Calculated properties

- barium copper oxide (BaCu2O2) [#21]: DFT-r2SCAN energy above the convex hull of competing phases 34 meV/atom